{"compound": "Bi17 O36 Rh1 Y6", "space_group": "P1", "method": "r2SCAN meta-GGA", "modulus of rigidity (G) [GPa]": 24, "Young's modulus [GPa]": 62}
{"compound": "Co(HCO2)2·2H2O", "space_group": "P21/c", "method": "r2SCAN+U", "modulus of rigidity (G) [GPa]": 13, "Young's modulus [GPa]": 35}
{"compound": "La1 O4 Ta1", "space_group": "C2/c", "method": "r2SCAN meta-GGA", "modulus of rigidity (G) [GPa]": 60, "Young's modulus [GPa]": 157}
{"compound": "Co1 Gd1 Sn2", "space_group": "Cmcm", "method": "r2SCAN meta-GGA", "modulus of rigidity (G) [GPa]": 44, "Young's modulus [GPa]": 112}
{"compound": "Sm3GaS6", "space_group": "Pnnm", "method": "r2SCAN meta-GGA", "modulus of rigidity (G) [GPa]": 43, "Young's modulus [GPa]": 110}
{"compound": "AlB2-type VB2", "space_group": "P6/mmm", "method": "r2SCAN meta-GGA", "modulus of rigidity (G) [GPa]": 257, "Young's modulus [GPa]": 597, "measured": "Young's modulus = 510 GPa"}
{"compound": "S1 Sb4 Sc5", "space_group": "I4/mmm", "method": "r2SCAN meta-GGA", "modulus of rigidity (G) [GPa]": 44, "Young's modulus [GPa]": 111}
{"compound": "Pd2 Y3", "space_group": "R-3", "method": "r2SCAN+rVV10", "modulus of rigidity (G) [GPa]": 10, "Young's modulus [GPa]": 27}
{"compound": "Ni8Pd3As4", "space_group": "Fm-3m", "method": "r2SCAN meta-GGA", "modulus of rigidity (G) [GPa]": 63, "Young's modulus [GPa]": 171}
{"compound": "Ba2 Cd1 S3", "space_group": "Pnma", "method": "r2SCAN+rVV10", "modulus of rigidity (G) [GPa]": 26, "Young's modulus [GPa]": 66}
{"compound": "O9 Sc2 Si3", "space_group": "P6_3/mcm", "method": "r2SCAN meta-GGA", "modulus of rigidity (G) [GPa]": 53, "Young's modulus [GPa]": 143}
{"compound": "F6 Mn1 Si1", "space_group": "R-3", "method": "r2SCAN meta-GGA", "modulus of rigidity (G) [GPa]": 29, "Young's modulus [GPa]": 63}